- bare W(110) slab, full inhibitor layer of phenylphosphonic acid (bound by PhPO3H2 → PC6H6O3* + ½ H2), lateral cell area 1.48 nm², 2.0 molecules per square nanometre: r2SCAN+rVV10 (remark: this method missed its lab check on layers' densities and losses) mean ΔE$_{r}$ per molecule -5.26 eV, reaction energy of re-inserting the least stable molecule into the layer -4.97 eV
- amorphous HfO2 with 6.7 OH per nm², full inhibitor layer of methanesulfonic acid (bound by MeSO3H + OH* → CH3SO3* + H2O), 1.19 nm² cell, 4.2 molecules per nm²: ωB97M-V//r2SCAN+rVV10 (remark: r2SCAN+rVV10 missed its lab check on layers' densities and losses; one patch of a glass that a learned potential made) mean ΔE$_{r}$ per molecule -1.12 eV, reaction energy of re-inserting the least stable molecule into the layer -0.64 eV
- amorphous Al$_{2}$O$_{3}$ surface with an OH density of 7.2 nm⁻², full inhibitor layer of pivalic acid (bound by tBuCOOH + OH* → C5H9O2* + H2O), lateral cell area 1.11 nm², 3.6 molecules per square nanometre: HSE06-D3(BJ)//r2SCAN+rVV10 (remark: r2SCAN+rVV10 missed its lab check on layers' densities and losses; one patch of a glass that a learned potential made; the slab has a lower form) mean ΔE$_{r}$ per molecule -0.59 eV, reaction energy of re-inserting the least stable molecule into the layer -0.12 eV